Relaxed structures from a DFT study of Ta on Ga's site in GaP (F-43m)

They can include metastable forms and reference structures, such as a clean host or a free molecule. Learned potentials proposed many of the starting structures, and made any amorphous part.

A periodic cell (Ga127P128Ta, charge -1, net moment 3 μB), relaxed in HSE06:
256
Lattice="-10.9302 10.9302 10.9302 10.9302 -10.9302 10.9302 10.9302 10.9302 -10.9302" pbc="T T T"
P 12.28 9.549 -9.548
P 9.547 12.281 -9.547
Ga 10.943 8.19 -8.19
Ga 8.188 10.944 -8.189
P 6.834 6.835 -6.835
P 12.299 6.809 -6.809
P 9.563 9.564 -6.839
P 6.808 12.3 -6.808
Ga 5.469 5.47 -5.47
Ga 10.936 5.453 -5.453
Ga 16.397 5.462 -5.461
Ga 8.204 8.205 -5.471
Ga 13.663 8.189 -5.462
Ga 5.452 10.937 -5.453
Ga 10.927 10.929 -5.476
Ga 8.188 13.664 -5.462
Ga 5.46 16.398 -5.461
P 6.836 4.103 -4.103
P 12.297 4.087 -4.087
P 4.102 6.837 -4.103
P 9.565 6.832 -4.1
P 6.831 9.566 -4.1
P 4.086 12.298 -4.087
Ga 5.468 2.738 -2.738
Ga 10.93 2.726 -2.725
Ga 16.402 2.725 -2.725
Ga 2.737 5.469 -2.737
Ga 8.201 5.469 -2.734
Ga 13.664 5.461 -2.729
Ga 5.468 8.202 -2.734
Ga 10.931 8.198 -2.736
Ga 2.724 10.931 -2.725
Ga 8.197 10.932 -2.736
Ga 5.46 13.665 -2.729
Ga 2.724 16.404 -2.725
P 1.497 1.497 -1.497
P 6.83 1.368 -1.367
P 12.297 1.362 -1.362
P 17.769 1.365 -1.365
P 4.129 4.13 -1.37
P 9.563 4.098 -1.365
P 15.03 4.096 -1.364
P 1.367 6.831 -1.367
P 6.843 6.844 -1.368
P 12.295 6.831 -1.366
P 4.097 9.564 -1.365
P 9.566 9.567 -1.368
P 1.361 12.299 -1.362
P 6.83 12.297 -1.366
P 4.095 15.031 -1.364
P 1.364 17.77 -1.365
Ta 0.095 0.097 -0.097
Ga 5.457 0.003 -0.002
Ga 10.929 0 0.001
Ga 16.406 -0.002 0.002
Ga 8.194 2.734 0
Ga 13.665 2.731 0.003
Ga 2.772 2.773 0.007
Ga 0.001 5.458 -0.002
Ga 5.483 5.484 0
Ga 10.93 5.465 0.001
Ga 16.39 5.466 0.004
Ga 2.732 8.195 0
Ga 8.204 8.205 0.001
Ga -0.002 10.93 0.001
Ga 5.464 10.931 0.001
Ga 2.729 13.666 0.003
Ga -0.003 16.407 0.002
Ga 5.465 16.391 0.005
P 6.825 -1.366 1.367
P 12.298 -1.363 1.364
P 17.768 -1.366 1.367
P 4.097 1.365 1.369
P 9.561 1.365 1.366
P 15.032 1.366 1.367
P 1.364 4.098 1.369
P 6.831 4.1 1.368
P 12.295 4.098 1.366
P 17.75 4.105 1.371
P -1.367 6.827 1.367
P 4.099 6.832 1.368
P 9.564 6.832 1.368
P 15.023 6.834 1.367
P 1.364 9.562 1.366
P 6.831 9.565 1.368
P -1.364 12.299 1.364
P 4.096 12.296 1.366
P 1.365 15.033 1.367
P 6.833 15.024 1.367
P -1.367 17.769 1.367
P 4.104 17.751 1.371
Ga 5.461 -2.735 2.736
Ga 10.928 -2.725 2.726
Ga 16.401 -2.725 2.726
Ga 2.728 -0.024 2.73
Ga 8.192 -0.001 2.732
Ga 13.666 0.002 2.732
Ga -0.025 2.729 2.73
Ga 5.46 2.727 2.731
Ga 10.928 2.73 2.731
Ga 16.392 2.734 2.742
Ga -2.736 5.462 2.736
Ga 2.726 5.461 2.731
Ga 8.196 5.464 2.734
Ga 13.658 5.466 2.735
Ga -0.002 8.193 2.732
Ga 5.463 8.198 2.734
Ga 10.928 8.199 2.737
Ga -2.726 10.93 2.726
Ga 2.729 10.929 2.731
Ga 8.197 10.929 2.737
Ga 0.001 13.667 2.732
Ga 5.465 13.66 2.735
Ga -2.727 16.402 2.726
Ga 2.733 16.393 2.741
P 6.831 -4.1 4.101
P 12.297 -4.086 4.086
P 4.104 -1.37 4.11
P 9.561 -1.365 4.098
P 15.03 -1.364 4.099
P 1.364 1.365 4.091
P 6.829 1.364 4.101
P 12.296 1.366 4.099
P -1.371 4.105 4.11
P 4.095 4.096 4.098
P 9.563 4.094 4.097
P 15.023 4.102 4.103
P -4.102 6.832 4.101
P 1.363 6.83 4.101
P 6.829 6.83 4.098
P 12.293 6.83 4.1
P -1.366 9.562 4.098
P 4.093 9.564 4.097
P 9.563 9.564 4.104
P -4.087 12.298 4.086
P 1.365 12.297 4.099
P 6.829 12.295 4.1
P -1.365 15.031 4.099
P 4.101 15.024 4.102
Ga 10.93 -5.446 5.447
Ga -5.447 10.931 5.447
Ga 8.196 -2.733 5.467
Ga 13.664 -2.728 5.462
Ga 5.465 -0.004 5.47
Ga 10.929 0 5.465
Ga 2.724 2.725 5.457
Ga 8.195 2.729 5.465
Ga 13.658 2.735 5.47
Ga -0.005 5.466 5.47
Ga 5.46 5.462 5.463
Ga 10.925 5.461 5.464
Ga -2.734 8.197 5.467
Ga 2.728 8.196 5.465
Ga 8.194 8.195 5.469
Ga 13.656 8.2 5.469
Ga -0.001 10.93 5.465
Ga 5.46 10.926 5.464
Ga -2.729 13.665 5.462
Ga 2.734 13.66 5.469
Ga 8.199 13.658 5.469
P 6.832 -6.834 6.834
P 12.299 -6.8 6.8
P 4.101 -4.102 6.837
P 9.561 -4.098 6.831
P 1.365 -1.367 6.828
P 6.833 -1.366 6.837
P 12.295 -1.366 6.832
P -1.368 1.366 6.828
P 4.095 1.365 6.83
P 9.563 1.366 6.833
P -4.103 4.102 6.837
P 1.364 4.096 6.83
P 6.827 4.094 6.829
P 12.294 4.101 6.834
P -6.835 6.833 6.834
P -1.368 6.834 6.837
P 4.093 6.828 6.829
P 9.559 6.821 6.825
P -4.1 9.563 6.831
P 1.365 9.564 6.833
P 6.82 9.56 6.825
P 12.294 9.561 6.833
P -6.801 12.3 6.8
P -1.367 12.296 6.832
P 4.099 12.295 6.834
P 9.56 12.296 6.833
Ga 10.923 -8.158 8.158
Ga 8.198 -5.469 8.203
Ga 5.465 -2.734 8.201
Ga 10.929 -2.735 8.197
Ga 2.729 -0.003 8.195
Ga 8.198 -0.001 8.201
Ga -0.004 2.731 8.195
Ga 5.46 2.729 8.196
Ga 10.926 2.736 8.2
Ga -2.736 5.466 8.201
Ga 2.728 5.461 8.196
Ga 8.188 5.463 8.197
Ga -5.47 8.2 8.203
Ga -0.002 8.199 8.201
Ga 5.462 8.189 8.197
Ga 10.905 8.201 8.201
Ga -8.159 10.923 8.158
Ga -2.736 10.93 8.197
Ga 2.735 10.928 8.2
Ga 8.2 10.906 8.201
P 9.56 -6.833 9.565
P 6.829 -4.1 9.566
P 4.096 -1.366 9.565
P 9.564 -1.368 9.566
P 1.361 1.362 9.562
P 6.83 1.367 9.564
P -1.367 4.098 9.565
P 4.086 4.087 9.563
P 9.562 4.103 9.564
P -4.101 6.83 9.566
P 1.365 6.831 9.564
P 6.808 6.809 9.561
P 9.547 9.548 9.58
P -6.834 9.561 9.565
P -1.369 9.565 9.566
P 4.101 9.564 9.564
Ga 2.729 -2.731 10.932
Ga 8.197 -2.737 10.932
Ga -0.001 0 10.931
Ga 5.464 -0.001 10.93
Ga -2.732 2.73 10.932
Ga 2.724 2.725 10.93
Ga 8.197 2.736 10.929
Ga -0.002 5.465 10.93
Ga 5.452 5.453 10.924
Ga -2.738 8.199 10.932
Ga 2.735 8.198 10.929
Ga 8.188 8.19 10.917
Ga 8.2 -8.201 10.955
Ga -8.202 8.201 10.955
P 1.364 -1.365 12.299
P 6.831 -1.368 12.296
P -1.366 1.365 12.299
P 4.097 1.365 12.297
P 1.364 4.098 12.297
P 6.831 4.101 12.295
P -1.369 6.832 12.296
P 4.099 6.832 12.295
Ga 5.463 -2.733 13.663
Ga 2.732 0 13.666
Ga -0.001 2.733 13.666
Ga 5.468 2.735 13.659
Ga -2.734 5.464 13.663
Ga 2.734 5.469 13.659
P 4.099 -1.368 15.029
P 1.367 1.368 15.03
P -1.369 4.1 15.029
P 4.102 4.103 15.023
Ga 0.001 0.003 16.402
Ga 2.737 2.738 16.392

A periodic cell (Ga127P128Ta, charge -1, net moment 1 μB), relaxed in HSE06:
256
Lattice="-10.9302 10.9302 10.9302 10.9302 -10.9302 10.9302 10.9302 10.9302 -10.9302" pbc="T T T"
Ga 10.929 10.929 -10.928
Ga 10.929 8.198 -8.197
Ga 8.196 10.931 -8.198
P 6.832 6.831 -6.831
P 12.295 6.832 -6.832
P 9.563 9.563 -6.832
P 6.833 12.298 -6.83
Ga 5.473 5.461 -5.46
Ga 10.929 5.467 -5.466
Ga 8.196 8.197 -5.464
Ga 10.929 10.929 -5.466
P 6.837 4.095 -4.094
P 12.295 4.102 -4.101
P 4.122 6.828 -4.083
P 9.563 6.831 -4.097
P 15.025 6.83 -4.097
P 6.833 9.565 -4.097
P 9.564 12.294 -4.101
P 6.829 15.028 -4.1
Ga 5.467 2.729 -2.729
Ga 10.931 2.735 -2.735
Ga 16.397 2.736 -2.735
Ga 2.736 5.465 -2.735
Ga 8.201 5.463 -2.728
Ga 13.661 5.466 -2.732
Ga 5.477 8.195 -2.723
Ga 10.929 8.198 -2.73
Ga 8.197 10.93 -2.732
Ga 5.461 13.66 -2.735
P 1.364 1.363 -1.363
P 6.831 1.364 -1.363
P 12.297 1.374 -1.374
P 17.767 1.37 -1.37
P 4.099 4.098 -1.365
P 9.563 4.096 -1.363
P 15.029 4.1 -1.367
P 6.839 6.831 -1.357
P 12.294 6.83 -1.363
P 4.1 9.563 -1.367
P 9.564 9.565 -1.363
P 6.829 12.295 -1.367
P 4.091 15.025 -1.37
Ga 5.466 -0.005 0.005
Ga 10.929 0.009 -0.008
Ga 16.403 0.004 -0.004
Ga 2.731 2.733 0.001
Ga 8.199 2.726 0.008
Ga 13.667 2.73 0
Ga 5.465 5.464 0.002
Ga 10.931 5.46 0.003
Ga 2.732 8.197 -0.004
Ga 8.202 8.197 0.006
Ga 13.656 8.198 0.006
Ga 5.463 10.929 0
Ga 2.727 13.658 -0.002
Ga 8.191 13.665 0
Ga -0.001 16.397 0.002
Ga 5.455 16.391 -0.004
P 12.312 -1.341 1.341
P 1.365 -1.367 1.367
P 6.826 -1.365 1.366
P 17.763 -1.366 1.367
P -1.367 1.368 1.367
P 4.095 1.368 1.366
P 9.558 1.362 1.37
P 15.053 1.382 1.364
P 1.364 4.102 1.365
P 6.828 4.098 1.367
P 12.296 4.094 1.368
P -1.365 6.835 1.364
P 4.097 6.832 1.366
P 9.565 6.829 1.37
P 15.027 6.831 1.368
P 1.362 9.561 1.364
P 6.831 9.565 1.368
P -1.366 12.294 1.365
P 4.088 12.288 1.366
P 1.364 15.028 1.367
P 6.806 15.013 1.364
P -1.368 17.762 1.367
P 4.096 17.761 1.367
Ga 5.467 -2.733 2.733
Ta 10.929 -2.733 2.733
Ga 16.391 -2.733 2.733
Ga 2.732 0.001 2.734
Ga 13.679 0.009 2.713
Ga -0.001 2.735 2.733
Ga 5.451 2.742 2.735
Ga 10.929 2.721 2.733
Ga 16.407 2.742 2.731
Ga -2.728 5.471 2.732
Ga 2.726 5.471 2.734
Ga 8.196 5.461 2.734
Ga 13.662 5.461 2.732
Ga -0.001 8.198 2.733
Ga 5.464 8.198 2.733
Ga 10.929 8.198 2.733
Ga -2.728 10.924 2.734
Ga 2.726 10.924 2.732
Ga 8.196 10.934 2.732
Ga -0.001 13.66 2.733
Ga 5.451 13.653 2.731
Ga -2.734 16.394 2.734
Ga 2.732 16.394 2.732
Ga 8.179 0.009 2.753
P 6.826 -4.1 4.1
P 12.312 -4.124 4.125
P 4.096 -1.366 4.099
P 15.032 -1.365 4.1
P 9.546 -1.341 4.125
P 1.364 1.368 4.099
P 6.806 1.383 4.102
P 12.3 1.362 4.096
P -1.366 4.102 4.101
P 4.088 4.108 4.1
P 9.562 4.094 4.098
P 15.031 4.098 4.099
P -4.099 6.832 4.1
P 1.362 6.835 4.102
P 6.831 6.831 4.098
P 12.293 6.829 4.096
P -1.365 9.561 4.102
P 4.097 9.563 4.1
P 9.565 9.567 4.096
P -4.091 12.288 4.1
P 1.364 12.294 4.101
P 6.828 12.297 4.099
P -1.367 15.028 4.099
P 4.095 15.027 4.1
Ga 5.466 -5.461 5.461
Ga 10.929 -5.474 5.474
Ga 13.679 -2.752 5.474
Ga 2.732 -2.732 5.466
Ga 8.179 -2.713 5.474
Ga 5.455 0.004 5.47
Ga 10.929 0.009 5.474
Ga 16.392 -0.005 5.461
Ga -2.733 2.733 5.465
Ga 2.727 2.737 5.468
Ga 8.191 2.73 5.466
Ga 13.659 2.726 5.458
Ga -0.003 5.468 5.471
Ga 5.463 5.467 5.466
Ga 10.927 5.46 5.463
Ga 16.393 5.464 5.464
Ga -2.734 8.197 5.47
Ga 2.732 8.198 5.47
Ga 8.202 8.198 5.46
Ga 13.656 8.197 5.46
Ga -5.465 10.929 5.466
Ga 0 10.928 5.471
Ga 5.465 10.931 5.464
Ga -2.73 13.658 5.468
Ga 2.731 13.662 5.465
P 6.831 -6.829 6.829
P 12.297 -6.84 6.84
P 9.558 -4.095 6.828
P 1.365 -1.366 6.833
P 6.806 -1.363 6.848
P 12.3 -1.37 6.828
P 4.091 1.37 6.836
P 9.561 1.374 6.84
P 15.027 1.364 6.829
P 1.365 4.102 6.835
P 6.829 4.1 6.833
P 12.295 4.096 6.829
P -1.368 6.833 6.837
P 4.1 6.832 6.833
P 9.564 6.83 6.829
P 15.019 6.831 6.823
P -4.103 9.563 6.833
P 1.366 9.563 6.837
P 6.839 9.565 6.823
P -6.831 12.295 6.833
P -1.367 12.293 6.835
P 4.099 12.297 6.831
Ga 10.931 -8.201 8.201
Ga 8.199 -5.458 8.191
Ga 5.451 -2.73 8.207
Ga 10.929 -2.733 8.187
Ga 2.727 0.002 8.202
Ga 8.192 0 8.196
Ga 13.659 -0.007 8.191
Ga -0.003 2.73 8.195
Ga 5.461 2.736 8.201
Ga 10.927 2.735 8.201
Ga -2.739 5.465 8.201
Ga 2.729 5.472 8.205
Ga 8.197 5.466 8.198
Ga 13.658 5.463 8.194
Ga -5.479 8.195 8.189
Ga -0.001 8.198 8.21
Ga 5.477 8.2 8.189
Ga 10.929 8.198 8.196
Ga -8.199 10.93 8.198
Ga -2.731 10.923 8.205
Ga 2.736 10.93 8.201
Ga 8.201 10.933 8.194
P -4.124 6.828 9.549
P 4.122 9.567 9.549
P 9.563 -6.828 9.561
P 6.828 -4.098 9.564
P 12.296 -4.098 9.559
P 4.089 -1.366 9.573
P 9.562 -1.368 9.559
P 1.365 1.369 9.567
P 6.829 1.367 9.566
P 12.295 1.363 9.561
P -1.369 4.091 9.556
P 4.097 4.101 9.567
P 9.564 4.102 9.567
P 1.37 6.835 9.569
P 6.833 6.83 9.563
P 12.295 6.831 9.563
P -6.835 9.565 9.563
P -1.372 9.56 9.569
P 9.563 9.564 9.563
Ga 8.201 -8.193 10.928
Ga 5.465 -5.464 10.93
Ga 10.931 -5.463 10.926
Ga 8.196 -2.732 10.926
Ga -0.003 0.005 10.933
Ga 5.463 0.001 10.932
Ga 10.927 -0.003 10.926
Ga 2.729 2.739 10.938
Ga 8.197 2.732 10.931
Ga -0.001 5.456 10.922
Ga 5.461 5.47 10.935
Ga -8.198 8.197 10.93
Ga -2.751 8.178 10.922
Ga 2.749 8.217 10.922
Ga 8.196 8.198 10.93
P 6.839 -6.823 12.296
P 1.363 -1.364 12.3
P 6.831 -1.367 12.296
P -1.368 1.371 12.298
P 4.1 1.367 12.298
P 1.37 4.103 12.301
P 6.833 4.097 12.296
P -1.384 6.806 12.271
P 4.102 6.83 12.296
Ga -2.751 5.456 13.643
Ga 5.464 -2.733 13.663
Ga 2.732 0.004 13.664
Ga -0.001 2.744 13.663
Ga 5.477 2.723 13.666
Ga 2.749 5.456 13.683
P 4.097 -1.366 15.029
P 1.366 1.371 15.028
P -1.372 4.103 15.026
P 4.122 4.083 15.033
Ga 0 0.005 16.393
Ga -2.731 2.739 16.388
Ga 2.736 2.735 16.396
P 1.364 -1.365 17.759
P -1.367 1.369 17.759

A periodic cell (Ga127P128Ta, charge +1, net moment 1 μB), relaxed in DD-r2SCAN (10.7% exact exchange):
256
Lattice="-10.8878 10.8878 10.8878 10.8878 -10.8878 10.8878 10.8878 10.8878 -10.8878" pbc="T T T"
Ga 10.864 8.132 -8.123
Ga 8.131 10.865 -8.123
P 6.803 6.803 -6.802
P 12.252 6.794 -6.787
P 9.522 9.522 -6.784
P 6.794 12.252 -6.787
Ga 5.441 5.441 -5.442
Ga 10.882 5.435 -5.431
Ga 8.156 8.157 -5.428
Ga 5.434 10.882 -5.431
P 6.803 4.082 -4.082
P 12.249 4.079 -4.078
P 4.081 6.804 -4.082
P 9.525 6.801 -4.075
P 6.8 9.525 -4.075
P 4.078 12.25 -4.078
Ga 10.886 2.719 -2.719
Ga 16.323 2.728 -2.729
Ga 8.163 5.439 -2.717
Ga 13.608 5.444 -2.72
Ga 5.439 8.163 -2.717
Ga 10.886 8.164 -2.716
Ga 2.718 10.887 -2.719
Ga 8.163 10.886 -2.716
Ga 5.444 13.608 -2.72
Ga 2.728 16.323 -2.729
P 6.806 1.36 -1.362
P 12.248 1.36 -1.36
P 4.081 4.081 -1.367
P 9.526 4.081 -1.36
P 14.969 4.082 -1.36
P 6.801 6.802 -1.36
P 12.248 6.803 -1.359
P 4.08 9.527 -1.36
P 9.525 9.526 -1.358
P 1.359 12.249 -1.36
P 6.803 12.249 -1.359
P 4.082 14.97 -1.36
Ta -0.001 0 0
Ga 5.454 0 0
Ga 10.887 0 0
Ga 16.321 0 0
Ga 2.745 2.745 0.03
Ga 8.167 2.721 0.001
Ga 13.607 2.721 -0.001
Ga 5.444 5.444 0.004
Ga 10.887 5.442 0
Ga -0.001 5.454 0
Ga 2.72 8.168 0.001
Ga 8.163 8.164 0.001
Ga -0.001 10.888 0
Ga 5.441 10.888 0
Ga 2.72 13.608 -0.001
Ga -0.001 16.321 0
P 1.381 -1.382 1.413
P 6.806 -1.36 1.362
P 12.248 -1.36 1.361
P 17.683 -1.359 1.365
P -1.383 1.382 1.413
P 4.091 1.359 1.365
P 9.526 1.36 1.361
P 14.968 1.36 1.362
P 1.359 4.092 1.365
P 6.805 4.082 1.36
P 12.248 4.081 1.36
P -1.361 6.807 1.362
P 4.082 6.806 1.36
P 9.526 6.803 1.359
P 1.359 9.527 1.36
P 6.803 9.527 1.359
P -1.36 12.249 1.361
P 4.08 12.249 1.36
P 1.36 14.969 1.362
P -1.36 17.684 1.365
Ga 5.447 -2.717 2.724
Ga 10.886 -2.719 2.72
Ga 16.323 -2.728 2.729
Ga 8.168 0.002 2.724
Ga 13.607 -0.002 2.724
Ga 5.452 2.728 2.729
Ga 10.888 2.719 2.72
Ga 16.327 2.717 2.724
Ga -2.718 5.448 2.724
Ga 8.167 5.444 2.72
Ga 13.612 5.439 2.717
Ga 2.728 5.452 2.729
Ga 0.001 8.168 2.724
Ga 5.444 8.168 2.72
Ga 10.889 8.164 2.716
Ga -2.72 10.887 2.719
Ga 2.718 10.889 2.719
Ga 8.163 10.89 2.716
Ga -0.002 13.607 2.724
Ga 5.439 13.612 2.717
Ga -2.729 16.323 2.729
Ga 2.717 16.328 2.724
Ga 2.755 0.023 2.765
Ga 0.022 2.756 2.765
P 6.803 -4.082 4.082
P 12.249 -4.079 4.078
P 4.093 -1.365 4.101
P 9.527 -1.36 4.083
P 14.968 -1.361 4.086
P 1.365 1.365 4.103
P 6.806 1.361 4.086
P 12.248 1.36 4.083
P -1.365 4.094 4.101
P 4.084 4.085 4.086
P 9.526 4.079 4.078
P 14.971 4.082 4.082
P -4.082 6.804 4.082
P 1.361 6.807 4.086
P 6.803 6.804 4.079
P 12.25 6.801 4.075
P -1.361 9.527 4.083
P 4.078 9.526 4.078
P 9.526 9.527 4.075
P -4.08 12.25 4.078
P 1.36 12.248 4.083
P 6.8 12.25 4.075
P -1.362 14.969 4.086
P 4.081 14.972 4.082
Ga 5.441 -5.441 5.442
Ga 8.164 -2.719 5.442
Ga 13.606 -2.723 5.446
Ga 10.887 0 5.444
Ga 8.168 2.723 5.446
Ga 13.61 2.719 5.442
Ga -5.442 5.441 5.442
Ga 5.446 5.447 5.446
Ga 10.893 5.435 5.431
Ga -2.72 8.165 5.442
Ga 2.722 8.169 5.446
Ga 8.166 8.166 5.431
Ga -0.001 10.888 5.444
Ga 5.434 10.893 5.431
Ga -2.723 13.607 5.446
Ga 2.719 13.611 5.442
Ga 2.721 -2.722 5.457
Ga -0.001 0 5.461
Ga 5.453 0.006 5.457
Ga -2.722 2.722 5.457
Ga 2.73 2.731 5.46
Ga 0.005 5.453 5.457
P 6.803 -6.803 6.802
P 4.084 -4.084 6.809
P 9.526 -4.081 6.802
P 1.361 -1.361 6.813
P 6.808 -1.362 6.81
P 12.248 -1.361 6.805
P -1.362 1.361 6.813
P 4.086 1.363 6.813
P 9.527 1.361 6.805
P -4.085 4.084 6.809
P 1.362 4.087 6.813
P 6.806 4.084 6.806
P 12.248 4.081 6.802
P -6.804 6.803 6.802
P -1.362 6.809 6.81
P 4.084 6.806 6.806
P 9.523 6.794 6.787
P -4.081 9.527 6.802
P 1.36 9.527 6.805
P 6.794 9.523 6.787
P -1.361 12.248 6.805
P 4.08 12.249 6.802
Ga 10.91 8.132 8.123
Ga 8.131 10.911 8.123
Ga 8.159 -5.436 8.159
Ga 13.605 -5.44 8.164
Ga 5.443 -2.72 8.168
Ga 10.886 -2.72 8.164
Ga 2.723 0.002 8.172
Ga 8.168 0.001 8.168
Ga 0.001 2.724 8.172
Ga 5.448 2.724 8.171
Ga 10.889 2.719 8.164
Ga -2.721 5.444 8.168
Ga 2.724 5.448 8.171
Ga 8.17 5.44 8.164
Ga -5.436 8.16 8.159
Ga 0 8.169 8.168
Ga 5.44 8.171 8.164
Ga -2.72 10.886 8.164
Ga 2.719 10.889 8.164
Ga -5.441 13.605 8.164
P 9.528 -6.796 9.523
P 6.805 -4.082 9.528
P 12.248 -4.081 9.526
P 4.084 -1.361 9.529
P 9.528 -1.361 9.527
P 1.362 1.362 9.53
P 6.807 1.361 9.528
P -1.362 4.084 9.529
P 4.085 4.086 9.528
P 9.527 4.081 9.526
P -4.083 6.806 9.528
P 1.36 6.807 9.528
P 6.806 6.807 9.521
P 12.247 6.796 9.523
P -6.797 9.529 9.523
P -1.362 9.528 9.527
P 4.08 9.528 9.526
P 9.505 9.506 9.475
P 6.795 12.247 9.523
Ga 8.142 -8.143 10.858
Ga 5.443 -5.444 10.883
Ga 2.723 -2.724 10.887
Ga 8.166 -2.72 10.887
Ga -0.001 0 10.888
Ga 5.445 0 10.888
Ga -2.724 2.724 10.887
Ga 2.723 2.724 10.889
Ga 8.166 2.72 10.889
Ga -5.444 5.444 10.883
Ga -0.001 5.446 10.888
Ga 5.443 5.444 10.892
Ga -8.143 8.143 10.858
Ga 8.142 8.143 10.918
Ga -2.721 8.167 10.887
Ga 2.719 8.167 10.889
P 4.085 -4.086 12.248
P 1.362 -1.362 12.246
P 6.807 -1.361 12.247
P -1.363 1.362 12.246
P 4.084 1.361 12.247
P -4.087 4.086 12.248
P 1.361 4.084 12.247
P 6.805 4.082 12.248
P -1.362 6.807 12.248
P 4.081 6.806 12.248
P 6.806 -6.807 12.254
P -6.807 6.807 12.254
Ga 5.448 -2.724 13.605
Ga 2.723 -0.002 13.604
Ga -0.002 2.724 13.604
Ga 5.443 2.72 13.608
Ga -2.725 5.448 13.605
Ga 2.72 5.444 13.608
P 4.086 -1.363 14.963
P 1.361 1.361 14.962
P -1.363 4.087 14.963
P 4.084 4.084 14.967
Ga 2.73 -2.731 16.316
Ga -0.001 0 16.315
Ga 5.453 -0.006 16.319
Ga -2.732 2.731 16.316
Ga 2.721 2.722 16.319
Ga -0.006 5.453 16.319
P 1.365 -1.365 17.672
P -1.366 1.365 17.672
P 4.093 1.365 17.674
P 1.364 4.094 17.674
Ga 2.756 -0.023 19.011
Ga -0.023 2.756 19.011
P 1.382 1.382 20.363
